Simulation summary

According to RPBE//rev-vdW-DF2, a (11-21)-oriented surface of vanadium disilicide (P6_222) (outer planes as cut: VSi2/Si/VSi/VSi2 at depths of 0.0/1.4/1.5/1.8 Å) (remark: not checked against measurements) has a work function of 4.31 eV. In experiments on VSi2 (P6222), the work function is 3.2 eV (298 K).
At the r2SCAN-D4//ωB97X-D3(BJ) level, the gas-phase dissociative electron attachment e⁻ + AuMe(CO) → AuMe⁻ + CO (remark: not checked against measurements) shows a thermochemical threshold energy at 0 K of 1.03 eV.
According to ωB97M-V//ωB97X-D3(BJ), the gas-phase dissociative ionization e⁻ + ZnCpEt → ZnEt⁺ + Cp + 2 e⁻ (remark: not checked against measurements) has a thermochemical threshold energy at 0 K of 10.04 eV.
At the HSE06 on r2SCAN geometries level, an O atom (bonded to 1 In and 2 Ga; 3.08 Å from the defect) at an O vacancy (charge +2; the missing O was bonded to 1 In and 2 Ga; nearest metals Ga at 1.7 Å, Ga at 1.9 Å, In at 2.2 Å, In at 3.2 Å and Ga at 3.5 Å) in a-In-Ga-O (cation ratio In:Ga = 1:2) (remark: such values missed their lab check; a learned potential made the glass) shows a quadrupole coupling C_Q of ¹⁷O of 5.16 MHz.
At the HSE06 on r2SCAN geometries level, a Zn atom (bonded to 5 O; 2.97 Å from the defect) at interstitial H (charge -1; as a hydroxyl; nearest metals Ga at 2.6 Å, In at 2.7 Å, In at 2.7 Å, In at 2.9 Å and Zn at 3.0 Å) in underdense amorphous InGaZnO4 of density 5.24 g/cm³ (remark: such values missed their lab check; a learned potential made the glass; metals trap two of the electrons, and in HSE06 such forms are almost never as stable as charge +1; includes a lasting rearrangement of the glass) shows a quadrupole coupling C_Q of ⁶⁷Zn of 9.5 MHz.
According to r²SCAN, am-WSi2 (non-spin-polarized) (remark: not checked against measurements; a learned potential made the glass) has a density of 9.02 g/cm³ and a density of states at the Fermi level of 0.32 states/(eV atom).
At the r2SCAN + transition-state theory with r2SCAN vibrations level, the Al adatom on Al-terminated I4/mmm Al4Ca(112) (ideal cut, lowest-energy termination) (remark: this method missed its lab check on pure metals' adatoms) shows a log10 of the defect's own diffusion coefficient in cm²/s at 300 °C (along [-110]) of -7.7, a log10 of the surface mass-transport diffusivity δD in cm³/s at 100 °C (along [-110], stoichiometric crystal) of -26.7, a log10 of the surface mass-transport diffusivity δD in cm³/s at 300 °C (along [-110], stoichiometric crystal) of -20.6 and a log10 of the surface mass-transport diffusivity δD in cm³/s at 400 °C (along [-110], stoichiometric crystal) of -19.0.
According to r2SCAN with semicore states, an O atom (bonded to 3 In and 1 Ga at 1.99 to 2.24 Å) in amorphous In-Ga-Zn-O (In:Ga:Zn = 3:1:1) (quenched, defect-free, sample ID 4) (remark: such values missed their lab check; a learned potential made the glass) has a quadrupole coupling C_Q of ¹⁷O of -1.34 MHz.
At the r2SCAN+rVV10 level, tetrakis(tert-butoxo)hafnium adsorbed on amorphous Ta2O5 with 4.7 OH per nm² (1.27 nm² cell) (remark: not checked against measurements; crowded by its periodic images; one patch of a glass that a learned potential made; the slab has a lower form) shows a molecular adsorption energy (negative if bound) of -2.42 eV.
At the RPBE//rev-vdW-DF2 level, cyclo[CH(SiH)CHCHCHCH] adsorbed on Ni/Si-terminated NiSi(111) (remark: the same calculation in rev-vdW-DF2 missed its lab check) shows a formation energy (against SiH4(g), CH4(g) and H2(g)) of 6.22 eV.
According to r2SCAN+rVV10, charge-compensated Y/Ce co-doped polar orthorhombic Hf0.5Zr0.5O2 (Pca2_1) with Y on 6.25% and Ce on 3.12% of cation sites and vacancies on 1.56% of O sites (zero pressure, single Zr15Hf14Y2CeO63 SQS realization, uniform (no nucleation or domain walls) switching via Pbcm with through-plane O displacement past the cations) (remark: this method missed its lab check; real films switch at far lower fields) has an intrinsic coercive field from the path's steepest slope (forward) of 15.6 MV/cm and an intrinsic coercive field from the path's steepest slope (backward) of 20.1 MV/cm.
At the PBE0-D3(BJ)/SMD//B3LYP-D4 level, the aqueous cleavage of the Ge-Ge bond of Ge(GeH3)(OH)2-GeH3 (a cluster model of germanium) by HF with HCl (3 further explicit waters, etchant at 1 mol/L, its parts already together, associative path) (remark: this method missed its lab check; the change with temperature is unreliable; ωB97M-V's barriers for Ge and SiGe are far above those from measured etch rates) shows a log10 of the Eyring rate per bond in s⁻¹ (80 °C, 1 mol/L of preassociated etchant) of -9.2.